When Ga4PBiSb2 (space group I-4) is calculated with PBEsol+D3(BJ) (remark: doubtful: it includes the strain energy of another functional's geometry), the E_f is -0.07 eV/atom.
When Ga3AlP2Bi2 (space group Amm2) is calculated with PBEsol+D3 (remark: without LO-TO splitting), the ω_max(Γ) is 402 cm⁻¹.
When TaMoC2 (space group R-3m) is calculated with rSCAN, the calculated electronic band gap is 0.00 eV.
We ran GGA-PBE on CdSnSSe (space group P4/mmm) (cell parameters taken from PbSnSSe) (remark: without LO-TO splitting) and found that its ω_max(Γ) is 102 cm⁻¹.
We ran PBE+U on RbNa7Mn2O6 (space group C2/m) and found that its E_f is -1.58 eV/atom.
When Sn2HgSeTe2 (space group P-3m1) (-1% equibiaxial strain in (0001)) is calculated with WC, the mean density of states in a window of roughly ±0.2 eV centred on E_F is 0.383 states/eV per atom.
We ran GGA-PBE on SiGe (space group R-3m) (+3% equibiaxial strain in (10-10)) and found that its mean atomic volume is 23.1 A^3/atom.
When cubic potassium borohydride (space group F-43m) (+2% uniaxial strain parallel to [110]) is calculated with GGA-PBE, the harmonic mean of the directional hole effective masses is 1.661 mₑ, the E_strain is 0.196 meV/atom and the longitudinal stress in uniaxial tension (+) or compression (−) is 0.390 GPa.
We ran r²SCAN on Mg4HgO5 (space group R-3m) (remark: doubtful) and found that its harmonic mean of the directional hole effective masses is 1.466 mₑ.
We ran GGA-PBEsol on Ba4Ti3O10 (space group Cmce) (-1.2% uniaxial strain along [010]) and found that its length of lattice vector a is 5.638 angstrom, its unit cell dimension b is 5.568 angstrom, its c is 29.19 angstrom, its mass density is 6.183 g/cm³, its average nearest-neighbor distance ⟨d_NN⟩ is 2.144 angstrom and its shortest bond length from Ba to its first coordination sphere is 2.723 angstrom.
When chromium(III) oxide (Cr2O3) (space group R-3c) ((0001)-plane biaxial strain: +1%, cell clamped out of plane) is calculated with LAK, the max. atomic spin moment m_s is 2.786 μB. In the lab, unstrained Cr2O3 (corundum, R-3c) shows an ordered moment of 2.8 μB (for Cr, neutron diffraction).
When Sn2Ge2SSe3 (space group Pm) (pressurized to 3 GPa) is calculated with rev-vdW-DF2, the mean atomic volume is 23.1 A^3/atom.
When CrTiHfN3 (space group Imm2) (-1% equibiaxial strain in (001)) is calculated with PET-OMat-S (machine-learned potential), the E_strain is 2.900 meV/atom and the half-trace of the in-plane stress tensor (compression negative) is -4.869 GPa.
We ran PET-MAD-S 1.6 (machine-learned potential) on silicon (Si) (space group C2/m) (+1.2% uniaxial strain parallel to [100]) (remark: without LO-TO splitting) and found that its ω_max(Γ) is 532 cm⁻¹. In experiments on unstrained Si (Fd-3m), the highest zone-centre phonon is 523 cm⁻¹ (298 K, Raman scattering).
When TaNb2W4Al (space group P4/mmm) is calculated with PBE+SOC, the mean density of states in a window of roughly ±0.2 eV centred on E_F is 0.778 states/eV per atom.
When CdZnSe2 (space group P6_3mc) (-1.5% equibiaxial strain in (0001)) is calculated with GGA-PBEsol, the length of lattice vector a is 4.068 angstrom, the c is 13.82 angstrom, the mass density is 5.629 g/cm³, the average nearest-neighbor distance ⟨d_NN⟩ is 2.482 angstrom, the shortest bond length from Se to its first coordination sphere is 2.434 angstrom and the d_max from Se to its first coordination shell is 2.616 angstrom.